formula	space group	theory	workfunction [eV]
Nb₂O₆Ta (110) surface	No. 136	r2SCAN	3.9